First-principles data

Compound	Space group	Case	Method	Result	observed
antiperovskite ZnCNi3	-	-	GGA-PBEsol	atomic volume 10.3 Å3/atom	-
zinc-blende CdTe	F-43m, cubic	under 2 GPa	GGA-PBEsol	hole effective mass (harmonic mean over directions) 0.150 m0	CdTe (F-43m) at ambient pressure: hole mass = 0.72 m_e